{"compound": "Cr2VZr2N5", "space_group": "R3m, no. 160", "method": "PBEsol", "density of states within about 0.2 eV of the Fermi level [states/eV per atom]": 0.366, "spin polarisation near the Fermi level [%]": -26.52, "largest spin moment on one atom [μB]": 2.252}
{"compound": "BiLiSr", "space_group": "P-6m2, no. 187", "method": "r2SCAN", "density [g/cm³]": 5.521, "mean distance to the nearest neighbour [Å]": 3.038, "lattice constant a [Å]": 4.777, "lattice constant c [Å]": 4.620, "mean distance from the Li site to its 3 nearest neighbours [Å]": 2.758}
{"compound": "orthorhombic CuLa2O4", "system": "+3% uniaxial deformation along [010], cell otherwise fixed", "method": "r2SCAN", "mean distance to the nearest neighbour [Å]": 2.177, "shortest distance from O to its first shell of neighbours [Å]": 1.912, "longest distance from O to its first shell of neighbours [Å]": 2.744}
{"compound": "Sn2PdBa", "space_group": "Cmcm, no. 63", "method": "r2SCAN+SOC", "volume [Å³ per atom]": 28.1}
{"compound": "HfZr3Se12", "space_group": "Cm", "system": "+1.5% uniaxial strain along [010]", "method": "rVV10", "volume [Å³ per atom]": 24.9}
{"compound": "ZrKS2", "space_group": "R-3m, no. 166", "method": "r2SCAN", "elastic Debye temperature [K]": 383.8}
{"compound": "ZrCu4Zn", "space_group": "F-43m", "method": "PBEsol", "formation energy [eV per atom]": -0.18}
{"compound": "C10H9BrClNO2", "space_group": "P2_1, no. 4", "system": "pressurized to 8 GPa", "method": "LDA", "electron effective mass [electron masses]": 1.97}